| Compound | Symmetry | Method | Result |
|---|---|---|---|
| MgPd5Al4 | P4/mmm | PET-MAD-S 1.6 (machine-learned potential) | incompressibility 127 GPa |
| Ti8Ni2CuAg | I4/mmm | EAM (force field) | speed of sound (shear waves, polycrystal) 2.331 km/s; Debye characteristic temperature from elastic data 309.1 K |